DFT results

r²SCAN shifted to the HSE06 gap+SOC predicts that RbAtBr2 (space group #166) has a calculated absorption threshold measured from the band-gap energy of 0.51 eV, an optical absorption edge at 10 μm⁻¹ (direct transitions only) of 4.22 eV, a direct-transition absorption coefficient α(589 nm) of 0.00 per μm and an ideal solar conversion efficiency of a 0.5 micron thick PV cell without phonon-assisted absorption of 5.0 %.